Computed values

r²SCAN run on S_Cu substitutional defect at the Σ5(210)[001] STGB in fcc Cu, 0.14 nm² of GB area per S atom, stretched perpendicular to the GB plane at 0 K, in-plane lattice parameters fixed, bicrystal of 30 sites, 3.6 Å minimum width, GBs 12 Å apart, strain measured from the undoped bicrystal length, tension taken as positive finished: normal stress (at 18% strain) = 10.0 GPa, normal stress (at 21% strain) = 12.7 GPa, normal stress (at 22.5% strain) = 13.6 GPa